{"compound": "hexagonal Ga₂TeSe", "space_group": "P6₃mc", "method": "r²SCAN+rVV10", "elastic constant C13 [GPa]": 9.35, "elastic constant C33 [GPa]": 32.64, "elastic constant C44 [GPa]": 8.77, "Poisson's ratio (Hill average)": 0.241}
{"compound": "trigonal Al₄Se₃S", "space_group": "P3m1", "method": "LDA", "elastic constant C13 [GPa]": 9.95, "elastic constant C33 [GPa]": 35.00, "elastic constant C44 [GPa]": 7.67}